Calculated properties

formula & system & functional & remark & result \\
\hline
SiH2(NHtBu)2 adsorbed on fluorinated β-Ga2O3(010), with 2.9 terminal F and 8.7 bridging F per nm² & adsorbed as the whole molecule, 0.49 per square nanometre & r²SCAN+rVV10 & the surface is metastable, as it has a lower form; at best metastable, as a reacted form is lower in r2SCAN+rVV10; a bond of the surface opens & shortest adsorbate–surface N–Ga distance 2.00 Å; shortest hydrogen bond donated by the adsorbate's N-H group, H···F distance 1.66 Å; largest Δd(Si-N) on adsorption 0.135 Å; largest Δd(C-N) on adsorption 0.080 Å; largest Δd(N-H) on adsorption 0.033 Å \\
SiH2(NHtBu)2 adsorbed on amorphous InGaZnO4 with 6.9 OH per nm² & adsorbed as the whole molecule, 0.43 per square nanometre & r²SCAN+rVV10 & one small patch, and a learned potential made the glass; the surface is metastable, as it has a lower form; a bond of the surface opens & shortest adsorbate–surface N–Ga distance 1.99 Å; shortest adsorbate–surface Si–O distance 1.71 Å; largest Δd(Si-N) on adsorption 0.234 Å; largest Δd(Si-H) on adsorption 0.064 Å; largest Δd(C-N) on adsorption 0.049 Å \\
SiH3(NMe2) adsorbed on bare GaAs(110) & adsorbed as the whole molecule, 0.74 per square nanometre & r²SCAN+rVV10 & - & shortest adsorbate–surface N–Ga distance 2.18 Å; largest Δd(Si-N) on adsorption 0.087 Å; largest Δd(C-N) on adsorption 0.037 Å; largest Δd(Si-H) on adsorption -0.013 Å \\